crystal  symmetry  system  theory  theoretical minimum vertical band gap [eV]
Mg2PBr(11-20) slab  R3m  4.2 Å thin film  HSE06@PBE  2.864